Computed values

compound, space group, system, method, remark, result
SrCoGe2O6, C2/c, (010) surface, r2SCAN+U, -, energy of adsorption of H₂O at a metal or metalloid ion site -1.09 eV; energy of adsorption of NH₃ at a metal or metalloid ion site -1.01 eV; cation-site adsorption energy of H₂O relative to that of NH₃ -0.08 eV
Ag₅LaF₈, "I4̄m2, #119", -, r2SCAN, -, density 6.45 g/cm^3; E_compound − E_competing phases 41 meV/atom; cohesive energy (E_coh) 3.88 eV atom⁻¹
InScS₃, "Cmc2₁, #36", (010) facet, "HSE06, as a correction to r2SCAN+rVV10", -, HSE06 ionization potential of the most stable surface 6.73 eV; E_vac − E_C (HSE06) 4.13 eV
NiZn₇Mg₂₄Te₃₂, "R3m, #160", -, r2SCAN+rVV10, -, atomic volume 32.0 Å³ per atom
Cu2MgSiSe3S, Cm, -, r2SCAN+rVV10, -, density 4.48 g/cm^3; E_compound − E_competing phases 25 meV/atom; cohesive energy (E_coh) 3.93 eV atom⁻¹
Sc4CuGa3, R-3m, -, r2SCAN, -, density 5.14 g/cm^3; E_compound − E_competing phases 48 meV/atom; cohesive energy (E_coh) 4.13 eV atom⁻¹; total density of states (TDOS) at E_F 0.68 per eV per atom
WTaKO₆, "Ima2, #46", -, DD-r2SCANH with spin-orbit coupling, -, calculated E_g 5.69 eV
Ce2Rh3Bi5, Cmc21, -, r2SCAN, the magnetic order is undecided, magnetic moment 0.02 μ_B/atom
NiDySi₂, "Cmcm, #63", "(100) facet, treated as non-magnetic", r2SCAN, -, surface energy γ 1.69 J/m2
Pd5GaAs, P4/mmm, (001) surface, r2SCAN, -, electron work function 5.23 eV
InV₇, "I4/mmm, #139", -, r2SCAN, -, contribution of {001} to the surface area of the equilibrium crystal shape (ECS) 19.9 %
In2IrO6, P321, -, r2SCAN, -, incompressibility 165 GPa
Li₂SiF₆, "Fm3̄m, #225", -, PBE0, -, magnetic moment 0.00 μ_B/atom
In₄CdAs₄Se, "R3m, #160", -, r2SCAN+rVV10, -, density 5.60 g/cm^3; E_compound − E_competing phases 8 meV/atom; cohesive energy (E_coh) 3.11 eV atom⁻¹
Ga₂₇Sb₂₆N, "P1, #1", -, HSE06, -, calculated E_g 0.29 eV
rhombohedral Bi₂Se₃, -, -, r2SCAN+rVV10, -, Wulff-shape surface energy Σγ_hkl A_hkl/ΣA_hkl 0.29 J/m2; fractional area of the dominant set of symmetry-equivalent faces on the Wulff polyhedron 55 %; flatness of the minimum-surface-energy crystal shape 2.92; elongation of the equilibrium crystal habit 1; sphericity of the equilibrium crystal shape 0.77; energy of formation of a 5 nm nanocrystal -0.355 eV atom⁻¹
CuLaBaS₃, "Pnma, #62", (201) facet, r2SCAN+rVV10, -, surface energy γ 0.78 J/m2
SnIn₂ZnO₆, "R3, #146", "ion: O, by: vacancy, directions: 3", "a search for hops corrected in HSE06 (with a learned potential, which alone relaxed some or all structures)", here with no correction for the supercell's size, "activation energy for oxygen migration in all three dimensions by the vacancy mechanism, calculated with HSE06 1.18 eV"
B2 CuPd, -, (211) facet, r2SCAN, -, electron work function 4.77 eV
pyrochlore In₂Mn₂O₇, -, "(110) facet, on: cation", r2SCAN, -, energy of adsorption of NH₃ at a metal or metalloid ion site -1.00 eV
AgAlSnS4, P4122, (110) surface, r2SCAN, -, ionisation energy 5.76 eV
Li2ZrS3, C2/m, -, r2SCAN+rVV10, -, density 3.13 g/cm^3; E_compound − E_competing phases -49 meV/atom; cohesive energy (E_coh) 4.81 eV atom⁻¹
diamond-cubic Ge, "Fd3̄m, #227", sodium in an interstitial position (Naᵢ), "the study of a defect (r2SCAN, against HSE06's band edges)", -, defect formation energy at mid-gap under the most favorable growth conditions 1.48 eV; interstitial E_f at E_F = E_g/2 (elemental chemical potential) 1.06 eV
Cu₁₆TlB₁₅Se₃₂, "I4̄, #82", -, r2SCANh, -, ΔE_f -0.22 eV atom⁻¹
NbTc2Ge, Fm-3m, -, r2SCAN, -, density 10.03 g/cm^3; E_compound − E_competing phases 10 meV/atom; cohesive energy (E_coh) 6.03 eV atom⁻¹; total density of states (TDOS) at E_F 0.60 per eV per atom
Mo8Ga41, R-3, (10-10) surface, r2SCAN, -, surface energy γ 0.99 J/m2
gamma-Ca₂SiO₄, -, phosphorus in an interstitial position (Pᵢ), r2SCAN, -, effective volume of one added phosphorus atom 19.7 Å^3; difference in total cell magnetic moment (with minus without one interstitial P atom) 1 μB
Co₃Ni₂O₈, "Imm2, #44", -, r2SCAN, the magnetic order is undecided, magnetic moment 0.00 μ_B/atom
m-Ni₄B₃, -, silicon in an interstitial position (Siᵢ), r2SCAN, -, difference in total cell magnetic moment (with minus without one interstitial Si atom) 0.00 μB
BiAgNa, "P6̄m2, #187", -, r2SCAN, -, magnetic moment 0.00 μ_B/atom
ScGeTe₃, "P2₁/m, #11", -, r2SCAN+rVV10, -, energy cost of the most favourable interchange of two atoms of different species 0.02 eV
ULa₆O₁₂, "R3̄, #148", -, r2SCAN, -, elongation of the equilibrium crystal habit 1; flatness of the minimum-surface-energy crystal shape 1.23; fractional area of the dominant set of symmetry-equivalent faces on the Wulff polyhedron 50 %; Wulff-shape surface energy Σγ_hkl A_hkl/ΣA_hkl 0.844 J/m2; energy of formation of a 5 nm nanocrystal -3.612 eV atom⁻¹; sphericity of the equilibrium crystal shape 0.88